compound	symmetry	case	functional	remark	energy of formation [eV/atom]
HfGeSi4N8	I-4, #82	-	r²SCAN	doubtful: it includes the strain energy of another functional's geometry	-0.97
Sb4SeSTe4	Pm, #6	atomically thin sheet, 1L	LDA	-	-0.10